r2SCAN meta-GGA run on FeNi [C2/m] finished: calculated band gap E_g = 0.0 eV
HSE06 hybrid DFT run on Li2Mg3Si2 [R3m] finished: calculated band gap E_g = 0.4 eV